{"formula": "Cr2GdCsO8", "sg": "P-3m1, no. 164", "xc": "r²SCAN", "volume [A^3/atom]": 20}
{"formula": "PbRbPS4", "sg": "Pnma, no. 62", "xc": "r2SCAN+rVV10 shifted to the HSE06 gap", "direct absorption onset at α = 1 μm⁻¹ [eV]": 3.43, "calculated energy difference ΔE (absorption onset minus band gap) [eV]": 0.19, "direct absorption onset at α = 10 μm⁻¹ [eV]": 3.85, "direct absorption coefficient at 589 nm [per μm]": 0.00, "ideal solar cell efficiency for a 0.5 μm thick absorber with direct absorption only [%]": 1.5}
{"formula": "Hf2MnAl3", "sg": "R-3m", "xc": "r²SCAN", "net magnetization [μ_B/atom]": 0.0}
{"formula": "Ni2Ce3B2N3", "sg": "I4/mmm, no. 139", "xc": "r²SCAN", "unscreened free-carrier plasma energy ħω_p [eV]": 3.01, "lowest bare plasma energy over all polarisations [eV]": 2.17, "lowest plasmon energy [eV]": 13.96, "solar absorptance of an opaque sample [%]": 52, "daylight transmittance of a 10 nm film [%]": 38, "hyperbolic bandwidth [eV]": 0.00}
{"formula": "In2RuLa", "sg": "Cmcm, no. 63", "xc": "r²SCAN", "La-site Vzz [×10²¹ V/m²]": 11.1, "η of the EFG at La": 0.73, "magnitude of CQ(La) [MHz]": 55.2, "position of the highest-frequency peak in the lanthanum NQR spectrum [MHz]": 11.2, "Ru-site Vzz [×10²¹ V/m²]": 15.1, "η of the EFG at Ru": 0.19}
{"formula": "Mn2Pd3Au4", "sg": "C2/m", "xc": "r²SCAN", "bare plasma frequency ωpl [eV]": 4.39, "rms Fermi velocity ⟨v_F²⟩^(1/2) [×10⁵ m/s]": 6.36, "bulk resistivity × electron mean free path [×10⁻¹⁶ Ω m²]": 17.1, "lowest plasma frequency ωp [eV]": 3.65, "maximum Drude plasma frequency [eV]": 5.12, "ρ × λ (best axis) [×10⁻¹⁶ Ω m²]": 13.1}
{"formula": "Sr2LiNaBr6", "sg": "R3, no. 146", "xc": "r2SCAN+rVV10", "volume [A^3/atom]": 31}
{"formula": "Ru2NiLa2", "sg": "Immm, no. 71", "xc": "r²SCAN", "small-sphere absorption in water over the 400–700 nm range [μm²/μm³]": 10, "small-sphere absorption in water over the 700–1350 nm range [μm²/μm³]": 4.2}
{"formula": "InCo2Ta2Sb", "sg": "I-42d, no. 122", "xc": "r²SCAN", "compression modulus [GPa]": 177}
{"formula": "Pd4Te", "sg": "P-421c, no. 114", "xc": "r²SCAN", "Re εr at 633 nm wavelength": -0.72, "imaginary permittivity ε″ at 633 nm": 17}
{"formula": "PuNi5", "sg": "P6/mmm", "xc": "r²SCAN", "imaginary part of the interband dielectric function at 0.5 eV": 87, "imaginary part of the interband dielectric function at 0.75 eV": 55, "imaginary part of the interband dielectric function at 1 eV": 57, "imaginary part of the interband dielectric function at 1.25 eV": 42, "imaginary part of the interband dielectric function at 1.5 eV": 30, "imaginary part of the interband dielectric function at 2 eV": 28}
{"formula": "Sr3Zn4Al2", "sg": "C2/m", "xc": "r²SCAN", "C44 [GPa]": 25.9, "C55 [GPa]": 17.6, "C66 [GPa]": 29.6, "C15 [GPa]": 4.2, "C25 [GPa]": 0.5, "C35 [GPa]": -6.6}